DFT results

[r2SCAN-D4//ωB97X-D3(BJ)] the gas-phase ligand exchange SiBr4 + Si2H6 → SiHBr3 + SiH3SiH2Br (remark: not checked against measurements): reaction enthalpy at 298 K = -4.5 kJ/mol
[LAK on r2SCAN geometries] a-InGaZnO4 model prepared by cooling at 3 K/ps, O atom (bonded to 2 Ga and 2 Zn at 1.87 to 2.11 Å), defect-free, melt-quenched sample 1 (remark: such values missed their lab check; a learned potential made the glass): quadrupole coupling C_Q of ¹⁷O = 4.68 MHz
[LAK on r2SCAN geometries] amorphous In-Ga-Zn-O (In:Ga:Zn = 5:1:6), In atom (with a share of the trapped electrons; neighbours O at 2.20, 2.21, 2.22, 2.30 and 2.45 Å; nearest metal Ga at 2.71 Å; 1.98 Å from the defect) at an O vacancy (charge 0; the missing O was bonded to 1 In, 1 Ga and 2 Zn; nearest metals Ga at 1.5 Å, In at 2.0 Å, Zn at 2.1 Å, Zn at 2.8 Å and Zn at 2.9 Å) (remark: such values missed their lab check, which had only other elements; a learned potential made the glass): quadrupole coupling C_Q of ¹¹⁵In = -269 MHz, field-gradient asymmetry η = 0.40
[r2SCAN+rVV10] scandium-doped wurtzite GaN (50% of cation sites) with dopants only in alternate basal planes, Ga24Sc24N48 cell at its equilibrium lattice parameters (remark: not checked against measurements): static permittivity perpendicular to c (at fixed strain) = 11.67, static permittivity along c (at fixed strain) = 13.23